compound & space group & case & method & remark & result \\
\hline
VN & P-6m2 & Rh on V's site & RPBE on r2SCAN geometries & not checked against measurements & Rh impurity formation energy, referenced to bulk Rh and bulk V 4.32 eV \\
a-InGaZnO$_{4}$ functionalized with OH at 6.9 groups/nm² & - & surface Ga atom (bonded to 4 O, and to O of the adsorbate; 2.2 Å below the adsorbate-free surface's top heavy atom) beside the adsorbed product of the step O-HfCl3* + H2O → O-HfCl2(OH)* + HCl (earlier: HfCl4 binds at O-H and loses Cl as HCl), coverage 0.86 × 10¹⁴ cm⁻² & r2SCAN ΔSCF on r2SCAN+rVV10 geometries & its lab check passed, but had no case like this; one small patch, and a learned potential made the glass; the surface is metastable, as it has a lower form; the product may have lower forms & XPS chemical shift of Ga 2p3/2 from the substrate component 0.22 eV; initial-state term of ΔE$_{B}$(Ga 2p3/2) relative to the substrate line -0.06 eV; final-state contribution to the Ga 2p3/2 core-level shift relative to the substrate peak 0.28 eV \\
non-crystalline Ga-Zn oxide of metal composition Ga:Zn = 2:1 & - & O atom (bonded to 2 Ga and 2 Zn; 3.07 Å from the defect) at an O vacancy (charge 0; the missing O was bonded to 2 Ga and 1 Zn; nearest metals Zn at 1.3 Å, Ga at 1.6 Å, Ga at 2.8 Å, Ga at 3.2 Å and Ga at 3.5 Å) & HSE06 on r2SCAN geometries & such values missed their lab check; a learned potential made the glass; includes a lasting rearrangement of the glass & nuclear quadrupole coupling constant C_Q of ¹⁷O -4.05 MHz \\
a 6-atom Sb cluster on bare wurtzite ZnO(10-10) & - & unreacted with the surface & HSE06+D3(BJ)//r2SCAN+rVV10 & the same calculation in r2SCAN+rVV10 missed its lab check; a larger cell may hold a lower, longer shape; the flat form isn't level & relative energy of the upright or heaped isomer with respect to the flat-lying isomer 0.01 eV \\
clean NiSi(010) (Pnma setting, b the shortest axis) & - & N atom (bonded to 2 C and Si, and to Si of the surface) of intact adsorbed SiH3(NMe2), coverage 0.89 × 10¹⁴ cm⁻² & r2SCAN on r2SCAN+rVV10 geometries & the thin slab distorts; the surface is metastable, as it has a lower form & Bader charge on N in the ground state -1.62 e; net Bader charge of the core-ionized nitrogen atom, core-hole charge included -1.40 e; adsorbate Bader electron gain in the core-hole state (overstates charge transfer) 0.54 \\
alpha-Al2O3 & R-3c & Mg on Al's site, net spin 1 μB at charge 0 and 0 μB at charge -1 & HSE06 + one-dimensional multiphonon theory & from an extrapolated curve; near or past the s-wave limit, so it only shows fast capture; such values missed their lab check badly, and real capture can be far faster & σ$_{p}$(T = 300 K) for direct multiphonon capture of a hole at a defect of charge -1 5e-14 cm²; σ$_{p}$(T = 150 K) for direct multiphonon capture of a hole at a defect of charge -1 9.2e-14 cm²; σ$_{p}$(T = 450 K) for direct multiphonon capture of a hole at a defect of charge -1 3.8e-14 cm²; direct multiphonon hole capture coefficient at 300 K for the defect in charge state -1 4e-07 cm³/s; E$_{a}$ of the hole-capture cross-section σ$_{p}$(T) around 300 K (initial charge state q = -1) -0.02 eV \\
the aqueous cleavage of the Ge-Ge bond of Ge(OGeH3)2(GeH3)-GeH3 (a cluster model of germanium under its native oxide) by F⁻ & - & 3 further explicit waters, etchant at 1 mol/L, direct path with no adduct & r2SCAN-D4/SMD//B3LYP-D4 & this method missed its lab check; the change with temperature is unreliable; ωB97M-V's barriers for Ge and SiGe are far above those from measured etch rates & log10 of the reaction rate per bond in 1/s from the Eyring equation at 80 °C with 1 M etchant -5.1 \\
NH$_{4}$⁺-assisted Ge–Si cleavage by aqueous HF$_{2}$⁻ in the GeH(SiH$_{3}$)(OH)-SiH$_{3}$ model of SiGe & - & direct mechanism with no adduct intermediate, 3 additional explicit waters, preformed etchant complex at 1 mol/L & B3LYP-D4/C-PCM & this method missed its lab check; ωB97M-V's barriers for Ge and SiGe are far above those from measured etch rates & increase in Gibbs energy at 25 °C across the pair of points setting the barrier in ωB97M-V 152.3 kJ/mol \\
diamond-cubic germanium & - & Sb$_\text{Ge}$-Al$_\text{Ge}$ complex, at the measured lattice, charge 0, C3v symmetry, local vibrational mode: the highest of 2, 2-fold degenerate & RPBE & - & harmonic mode frequency ω (64-site supercell, Brillouin zone sampled at one point) 402 cm^-1 \\
(2×2)-O_fcc/Ir(111) at θ_O = 0.25 & - & P atom (bonded to 3 Cl, and to Ir of the surface) of intact adsorbed PCl3, coverage 0.98 × 10¹⁴ cm⁻² & r2SCAN+rVV10 & at best metastable, as a reacted form is lower & P–Cl bond length 2.04 Å; phosphorus–iridium bond distance to the surface 2.18 Å; vertical distance above the highest heavy atom of the adsorbate-free surface 1.2 Å \\
HfN (hafnium nitride) & Fm$\bar{3}$m & - & PBEsol + non-self-consistent spin-orbit coupling on rescaled r2SCAN geometries & not checked against measurements & bulk ballistic conductance per unit area along [100] at 300 K 1.05 ×10¹⁵ S/m² \\
w-aluminum nitride & - & Cl$_\text{N}$ center, net magnetization 0 μB (q = +2), 1 μB (q = +1) & DD-r2SCAN & from an extrapolated curve; such barriers missed their lab check, and real ones can be far lower & height of the crossing point above the initial-state minimum in the configuration coordinate diagram, electron capture at q = +2 0.00 eV; non-radiative electron-capture barrier by Marcus theory, starting from charge state +2 0.00 eV \\